Formula & Functional & Si 2p CLS (left atom) [eV] & Si 2p core-level shift of the right atom [eV] \\
\hline
Si(O)(O)–Si dimer terminated by H3CO (left) and Br (right) at a strain of −1% & VASP (PBE, initial state) & 1.39 & 0.54 \\
HO-Si-O-Si(O)-CH3 dimer structure at a strain of +1.5% & VASP (PBE, initial state) & 0.66 & 0.52 \\
surface of H3C–Si–CH2–Si–H dimers at an applied strain of +1.5% & r2SCAN ΔSCF with a full core hole & 0.62 & 0.39 \\
H3C–Si–O–Si(NH)–OH dimers at +0.5% strain & Quantum ESPRESSO (PBE, equivalent core) & 1.33 & 2.01 \\